Calculated properties

r2SCAN+rVV10 shifted to the HSE06 gap gives tetragonal Mg2Cd3Se5 in I-4m2 a n(0) of 2.31, a clamped-ion dielectric permittivity ε(∞) of 5.33, a n(589 nm) of 2.50, a Δn (long-wavelength limit) of 0.002, a birefringence value (Δn) at λ = 589 nm of 0.020 and an energy at which direct absorption first reaches 1 per micrometre of 2.29 eV. DFT (r2SCAN) predicts that rhombohedral V2Os3Si2 in R3m has a minimum vanadium–osmium bond distance d_min of 2.41 angstrom and a minimum osmium–silicon bond distance d_min of 2.44 angstrom.